Computed values

HSE06 run on SnGeSi2O8 (P2), neutral point defect Va_Si (site 1 of 2), 24-atom cell, from the pure elements finished: defect formation energy = 14.98 eV
PET-OMat-S (machine-learned potential) run on RbKAuP (Ama2), neutral point defect Rb_Au, 32-atom cell, from the pure elements finished: defect formation energy = 2.35 eV